compound; space group; theory; result
copper manganese palladium oxide (CuMnPdO₄); Imma; HSE06 hybrid DFT; largest absolute integrated magnetization in any Mn atomic sphere 3.42 μB
titanium copper aluminum carbide (Ti₄CuAlC₂); P6̄m2; r2SCAN meta-GGA; "per-atom electron population of the occupied Ti(3d) states 2.8; centre of gravity of the occupied Ti 3d states with respect to the Fermi energy -2.26 eV; per-atom electron population of the occupied Cu(3d) states 9.7; centre of gravity of the occupied Cu 3d states with respect to the Fermi energy -3.08 eV; per-atom electron population of the occupied Al(3p) states 2.4; centre of gravity of the occupied Al 3p states with respect to the Fermi energy -2.55 eV"